First-principles data

DFT (r2SCAN) run on HfMoN2 [P-6m2], (11-20) surface, 6.0 Å film finished: density of states within about 0.2 eV of the Fermi energy = 0.842 states/eV per atom
r2SCAN+D3(BJ) run on monoclinic WMoVS6 [Cm] finished: density of states within about 0.2 eV of the Fermi energy = 0.344 states/eV per atom
WC run on tetragonal CaBe2Ge2(100) surface [P4/nmm], 3.9 Å film (remark: doubtful) finished: density of states within about 0.2 eV of the Fermi energy = 0.371 states/eV per atom
DFT (PBE) run on trigonal CuSi2P3 [P3m1] finished: density of states within about 0.2 eV of the Fermi energy = 0.345 states/eV per atom
DFT (PBEsol) run on monoclinic tungsten diarsenide (WAs2) [C2/m], (100) surface plane, 4.0 Å film finished: density of states within about 0.2 eV of the Fermi energy = 0.585 states/eV per atom
r2SCAN+rVV10 run on monoclinic AsNbS4 [Cm], atomically thin sheet, 2 layers (remark: doubtful) finished: density of states within about 0.2 eV of the Fermi energy = 0.112 states/eV per atom
DFT (PBE) run on tetragonal HfZrN2(001) surface [I41/amd], 6.8 Å film finished: density of states within about 0.2 eV of the Fermi energy = 0.376 states/eV per atom
DFT (PBE) run on orthorhombic TiIrO4 [Cmmm] finished: density of states within about 0.2 eV of the Fermi energy = 0.374 states/eV per atom
DFT (PBE) run on orthorhombic TaWMo [Fmm2] finished: density of states within about 0.2 eV of the Fermi energy = 0.492 states/eV per atom, average band velocity magnitude at E_F = 7.456 10⁵ m/s
PW91 run on L12 LaTl3 [Pm-3m], (111) surface, 8.3 Å film finished: density of states within about 0.2 eV of the Fermi energy = 0.945 states/eV per atom
DFT (PBEsol) run on ThCr2Si2-type BaRh2As2 [I4/mmm] finished: density of states within about 0.2 eV of the Fermi energy = 0.631 states/eV per atom
DFT (LDA) run on KHg2 [Imma] finished: density of states within about 0.2 eV of the Fermi energy = 0.512 states/eV per atom
DFT (LDA) run on HfTiS2Se2 [P2/m] finished: density of states within about 0.2 eV of the Fermi energy = 0.138 states/eV per atom
PW91 run on orthorhombic BaPb(010) surface [Cmcm], 12.9 Å film finished: density of states within about 0.2 eV of the Fermi energy = 0.376 states/eV per atom
DFT (LDA) run on fluorite-type cobalt disilicide(111) surface [Fm-3m], 9.3 Å film finished: density of states within about 0.2 eV of the Fermi energy = 0.676 states/eV per atom
DFT (PBEsol) run on tantalum monoboride (TaB), (110)-cut slab, about 11 Å thick finished: density of states within about 0.2 eV of the Fermi energy = 0.541 states/eV per atom
DFT (LDA) run on TiSn2Se6 [C2/m], sheet, 1 layer finished: density of states within about 0.2 eV of the Fermi energy = 0.270 states/eV per atom
DFT (PBEsol) run on Fe2SiP [Pmc21], (010) surface, 5.9 Å film (remark: doubtful) finished: density of states within about 0.2 eV of the Fermi energy = 1.420 states/eV per atom
PW91 run on rutile manganese(IV) oxide(100) surface, 11.1 Å film (remark: not the ground state) finished: density of states within about 0.2 eV of the Fermi energy = 0.244 states/eV per atom, spin polarization ratio near the Fermi energy = 99.35 %, max. atomic spin moment m_s = 2.860 μ_B
optB88-vdW run on orthorhombic HfTiSi4 [Amm2] finished: density of states within about 0.2 eV of the Fermi energy = 0.232 states/eV per atom
DFT (PBE) run on rhombohedral PtPd2Bi3(11-20) surface [R-3c], 3.7 Å film (remark: doubtful) finished: density of states within about 0.2 eV of the Fermi energy = 0.688 states/eV per atom
revPBE run on tetragonal TiNbRu2 [P4/mmm] finished: density of states within about 0.2 eV of the Fermi energy = 0.746 states/eV per atom, average band velocity magnitude at E_F = 3.543 10⁵ m/s
DFT (PBEsol) run on FeB-type hafnium monosilicide(100) surface, 10.2 Å film finished: density of states within about 0.2 eV of the Fermi energy = 0.541 states/eV per atom
DFT (PBEsol) run on orthorhombic PtPdSi2(010) surface [Pmc21], 12.1 Å film finished: density of states within about 0.2 eV of the Fermi energy = 0.482 states/eV per atom